According to MACE-MPA-0 (machine-learned potential), Hf5Zn3 [P4/mmm] (-1% biaxial strain in the (001) plane) has an energy difference ΔE with respect to the unstrained lattice of 0.605 meV per atom and an average of the two in-plane principal stresses (tension taken as positive) of -0.501 GPa.
At the optPBE-vdW level, Ga2Sc3N5 [I-4m2, no. 119] (remark: doubtful) shows a CBM effective mass of 0.91 m_0.
At the MACE-MPA-0 (machine-learned potential) level, Ba3C [Cmme, no. 67] (remark: doubtful: it relaxed to a cell whose proportions differ from the given one's by over 8%; without LO-TO splitting) shows a highest Γ-point phonon frequency of 363 cm-1.
According to r²SCAN, Cu2AgNi [P2/m, no. 10] (biaxially strained by +1% in the (100) plane) has a mean atomic volume of 12.8 Å³/atom.
At the optPBE-vdW level, Co4Fe5Si3 [Imm2, no. 44] shows a density of states within about 0.4 eV of the Fermi energy of 0.657 states/eV per atom, a degree of spin polarisation around EF of -25.13 % and a largest local spin magnetic moment μ_spin of 2.664 μ_B.
According to LDA, CoCuYGe2 [I-4m2, no. 119] has a density of states within about 0.2 eV of the Fermi energy of 0.751 states/eV per atom, a degree of spin polarisation around EF of -11.89 %, a largest local spin magnetic moment μ_spin of 0.251 μ_B, a magnetocrystalline anisotropy energy (positive for an easy axis) of 0.021 meV per atom, a volumetric magnetocrystalline anisotropy Kmc (positive for easy axis, negative for easy plane) of 0.208 MJ/m³ and an orbital moment of the most magnetic element of 0.047 μ_B.
At the GGA-PBEsol level, In3MgLa4 [R-3m, no. 166] shows an incompressibility of 49 GPa.
According to r²SCAN, TaBi2SbO8 [P2/c, no. 13] has an average nearest-neighbor distance at the 4-coordinate Sb site of 1.884 Å.
At the HSE06 level, In4AlPSb4 [Imm2] shows a calculated minimum direct band gap of 0.400 eV.
According to r2SCAN-L, InNaAsH [P63mc, no. 186] (remark: doubtful: it includes the strain energy of another functional's geometry) has a heat of formation of -0.35 eV per atom.
At the SevenNet-0 (machine-learned potential) level, Hf3NbO8 [Cmmm] shows an incompressibility of 229 GPa.
At the HSE06 level, β-Ga2Se3 [Cc] shows a calculated minimum direct band gap of 2.121 eV. When it is measured, the band gap is 1.98 eV (β, 300 K, electrical).